First-principles data

Task: estimate the r²SCAN result for SrY3Ru (Pmma).
Answer: net moment 0.16 μB per atom

Q: What does r2SCAN+rVV10 give for Ag(BF4)2 (C2/m)?
A: The volume is 11.2 Å³ per atom.

Task: estimate the r²SCAN result for AlN2STi4 (P-6m2, No. 187).
Answer: nearest neighbours (Ti–N) 2.08 Å, nearest neighbours (Ti–S) 2.46 Å and nearest neighbours (Al–Ti) 2.85 Å

Task: estimate the r²SCAN result for Al3CaZn (I4mm, No. 107).
Answer: mean Bader charge (Ca) 1.37 e, mean Bader charge (Zn) -1.80 e and mean Bader charge (Al) 0.14 e